At the ωB97M-V/C-PCM//B3LYP-D4 level, the aqueous process that converts HCl + Sc(OH)2(NHScF2(H2O))(H2O) to Sc(OH)2(NH2)(H2O) + ScF2Cl(H2O) (1 M undissociated species in pure water, implicit solvent only) (remark: checked against only a few measurements) shows a ΔG of reaction (25 °C) of -99.5 kJ mol⁻¹.
According to r2SCAN on r2SCAN+rVV10 geometries, an F atom (in F4W; bonded to W, and to Zn of the surface) of the adsorbed product of the step WF5* → WF4* + F* (earlier: WF6 dissociates at its bond to F) on bare wurtzite ZnO(10-10) (coverage 0.75 per nm²) (remark: the product may have lower forms; less sure, as electrons probably drifted into a level that the hole pulls down) has an atoms-in-molecules (AIM) charge on F with the core vacancy present and its charge counted of -0.01 e and a Bader electron gain ΔN of the adsorbate in response to core ionization (overestimates the transferred charge) of 0.31.
At the r²SCAN level, a Ga atom (bonded to 5 O; 3.66 Å from the defect) at an O vacancy (charge +2; the missing O was bonded to 3 Ga; nearest metals Ga at 1.6 Å, Ga at 2.1 Å, Ga at 2.2 Å, Ga at 3.1 Å and Ga at 3.3 Å) in a-Ga2O3 (remark: such values missed their lab check; a learned potential made the glass; includes a lasting rearrangement of the glass) shows a ⁷¹Ga C_Q of 5.4 MHz and a quadrupolar asymmetry of 0.64.
According to optB88-vdW on rev-vdW-DF2 geometries, an ordered monolayer of the thiol C11H25NS (R-SH → RS* + H*, R = 11-aminoundecyl, H* on a surface anion) on pristine m-ZrO2(-111) (remark: this kind of calculation missed its lab check; at one density or more, protons moved, so the layer isn't quite the equation's product) has a surface coverage giving the lowest energy per molecule, out of 2.25 and 4.51 of 2.25 molecules/nm².
According to ωB97M-V/C-PCM//B3LYP-D4, the reaction in which OH⁻, accompanied by N(CH3)4⁺, splits the Si–N bond of the silicon nitride model fragment Si(NH2)(OH)2-N(SiH3)2 in an aqueous medium (3 additional explicit water molecules, 1 M preassociated etchant, associative pathway) (remark: this method missed its lab check) has a free energy of the pre-reaction complex with respect to the isolated reactants at 25 °C of -20.6 kJ mol⁻¹, a free energy of the Si–O bond-forming transition state TS1 relative to the isolated reactants at 25 °C of 32.9 kJ mol⁻¹, a Gibbs free energy of the first intermediate (adduct) relative to the separated reactants at 25 °C of 8.4 kJ mol⁻¹, a ΔG of TS2 vs. separated reactants (H transfer, 25 °C) of 33.0 kJ mol⁻¹, a G(INT2, adduct) − G(separated reactants) at 25 °C of -5.5 kJ mol⁻¹ and a Gibbs free energy change for forming the third intermediate (adduct) from the isolated reactants at 25 °C of -5.1 kJ mol⁻¹.
According to r2SCAN ΔSCF on HSE06 geometries, a Si atom (bonded to 4 O at 1.61 to 1.67 Å; 4.1 Å from the defect's centre; 1.2 Å into the amorphous SiO2 from the interface) at an O vacancy with added N (charge +5; 0.9 Å into the amorphous InGaZnO4 from the interface) in a stack of amorphous InGaZnO4 capped with amorphous SiO2 (remark: atoms' shifts narrowly missed their lab check; one small model of the interface; includes a wider rearrangement of the stack; an unsure alignment; atoms move off their sites; the frozen core made Si's shifts 12% too large in test molecules) has a Si 2p chemical shift relative to the same atom in the absence of the defect of 1.39 eV.
According to r²SCAN, cubic SrTiO3 (Pm-3m) with H on 2.08% of the O sites (1.0×10²¹ cm⁻³) (periodic array of neutral dopants, at the undoped r2SCAN lattice, no spin-orbit coupling) (remark: not checked against measurements) has a ΔEV on doping (host-core aligned) of -0.066 eV, a spectral weight retained by the valence band edge of 94 %, a H character at the top of the valence band of 0.0 %, a CBM shift upon doping, with host-core alignment of 0.085 eV, a Bloch spectral weight of the CB edge of 99 % and a H character of the CBM of 0.0 %.
At the r²SCAN level, an extra Mo atom in organosilicate glass (SiCOH) with CH2 as a quarter of its bridges (EF halfway between the valence and conduction band edges) (remark: not checked against measurements; the glass is a bond-switching model; no lower charge was tried) shows a charge state with the lowest formation energy of 0.00 e.